crystal & symmetry & system & method & remark & result \\
\hline
Ti2Hf3C3N2 & R3m & neutral C vacancy (site 3 of 3), 40-atom cell & DFT-PBEsol & - & density of states within about 0.4 eV of the Fermi level 0.278 states/eV per atom \\
cesium calcium bromide & Cmcm, #63 & - & BLYP & - & volume 40 Å³ per atom \\
La$_{2}$LuScO$_{6}$ & P3m1, #156 & - & DFT-r2SCAN & - & formation energy -3.6 eV per atom \\
CuCd2InS4 & Fmm2 & - & DFT-PBEsol & - & density 4.851 g/cm³; mean distance to the nearest neighbour 2.374 Å; mean distance from Cu to its 4 nearest neighbours 2.292 Å \\
Sc$_{6}$Si$_{2}$C(111) & Fm$\bar{3}$m, #225 & film thickness 5.0 Å & DFT-r2SCAN & - & density of states within about 0.2 eV of the Fermi level 1.206 states/eV per atom \\
MgAgP & F$\bar{4}$3m, #216 & $\mathrm{P_{Mg}}^{0}$ defect, 24 atoms per supercell & LAK & doubtful & net spin moment of the cell 0.333 μB; largest spin moment on one atom 0.095 μB \\
HfTiNiSi2 & Pmc21 & - & DFT (LDA) & doubtful: it includes the strain energy of another functional's geometry & energy of mixing from Ti2NiSi2 and Hf2NiSi2 in the P4/mbm structure 3.755 meV/atom \\
ZrTaRu & - & (110) film, about 11 Å thick, with cobalt in place of the outermost ruthenium & DFT-HSE06 & - & magnetic moment 0.1 μB per atom \\
Au & Im-3m & - & DFT-PBEsol & - & density of states within about 0.4 eV of the Fermi level 0.275 states/eV per atom; elastic constant C11 167.1 GPa; elastic constant C12 176.9 GPa; elastic constant C44 71.49 GPa \\
Mg6RhAg & I4/mmm & neutral Rh vacancy, 72-atom cell & TM & - & density of states within about 0.4 eV of the Fermi level 0.357 states/eV per atom \\
Nb$_{2}$CN & Cmc2$_{1}$, #36 & - & DFT-PBEsol & - & density of states within about 0.2 eV of the Fermi level 0.504 states/eV per atom \\
SnPtS$_{2}$Te$_{2}$ & Pm, #6 & $\mathrm{S_{i}}^{0}$ defect, 24 atoms per supercell & rev-vdW-DF2 & - & calculated widest gap near the Fermi level 0.206 eV; calculated gap between filled and empty levels 0.206 eV \\
Nb$_{6}$CuAs$_{2}$ & P$\bar{6}$2m, #189 & - & AM05 & - & formation energy -0.3 eV per atom \\
VAu$_{6}$Cu & Pmmm, #47 & - & DFT-PBEsol & - & lattice constant a 3.996 Å; lattice constant b 4.017 Å; lattice constant c 8.042 Å \\
CaW2B6 & Immm & neutral N interstitial, 27-atom cell & DFT-HSE06 & - & density of states within about 0.4 eV of the Fermi level 0.217 states/eV per atom \\
CrNi$_{2}$(001) & I4/mmm, #139 & film thickness 10.7 Å & DFT-HSE06 & - & density of states within about 0.2 eV of the Fermi level 0.772 states/eV per atom \\
AgCu5 & Cmmm & (100) surface, 10.9 Å film & DFT-PBEsol & - & density of states within about 0.2 eV of the Fermi level 0.306 states/eV per atom \\
FrRb$_{2}$Br$_{3}$ & P$\bar{3}$m1, #164 & $\mathrm{v_{Fr}}^{0}$ defect, 24 atoms per supercell, pure elements as reference & revTPSS & doubtful: it includes the strain energy of another functional's geometry & formation energy 4.7 eV \\
ScPt$_{2}$Zn(100) & I$\bar{4}$m2, #119 & film thickness 7.6 Å & r2SCAN+rVV10 & - & density of states within about 0.2 eV of the Fermi level 0.516 states/eV per atom \\
BiSbSi$_{2}$O$_{7}$ & C2, #5 & - & DFT (LDA) & - & volume 13 Å³ per atom \\
La2IrRhB2N2 & P-4m2 & (001) surface, 22.5 Å film & DFT-r2SCAN & - & mean distance to the nearest neighbour 1.935 Å; distance between the film's outermost nuclei 20.13 Å; shortest distance between two atoms 1.454 Å \\
RbKZn2P2 & P-3m1 & (11-20) surface, 10.1 Å film & PBEsol+D3 & - & electron affinity 2.5 eV \\
BaNiO2 & - & (100) film, about 14 Å thick, with Se for the outermost O & vdW-DF-cx & - & magnetic moment 0.0 μB per atom \\
NbTi$_{3}$O$_{8}$ & Pmm2, #25 & - & DFT-PBEsol & - & density of states within about 0.4 eV of the Fermi level 0.482 states/eV per atom \\